Simulation summary

V_O near the a-HfO2/a-In3GaZn2O8 interface, site with 2 Ga and 2 In neighbors in amorphous In3GaZn2O8, 2.9 Å away from interface 1 by HSE06 hybrid DFT (remark: one site in one model; one charge is only metastable; the glass itself may hold the carrier; includes a wider rearrangement of the stack; not converged with the cell's size; a lower structure may be missing; this method missed its lab check) → E_t − E_v (+2/0), a-In3GaZn2O8 2.60 eV, depth of the (+2/0) defect level below the conduction band edge of amorphous In3GaZn2O8 -0.34 eV, E_t − E_v (+2/0), a-HfO2 2.90 eV, depth of the (+2/0) defect level below the conduction band edge of amorphous HfO2 2.65 eV
H_i point defect near the interface of a-Al2O3 on a-In3GaZn2O8, on the a-Al2O3 side, 0.2 Å from interface 2, bonds: 1 O at charge +1, 1 Ga at charge -1 by HSE06 hybrid DFT (remark: one site in one model; one charge is only metastable; its depth differs with its charge; this method missed its lab check) → E_t − E_v (+1/-1), a-In3GaZn2O8 3.48 eV, depth of the (+1/-1) defect level below the conduction band edge of amorphous In3GaZn2O8 -1.22 eV, E_t − E_v (+1/-1), a-Al2O3 3.99 eV, depth of the (+1/-1) defect level below the conduction band edge of amorphous Al2O3 1.45 eV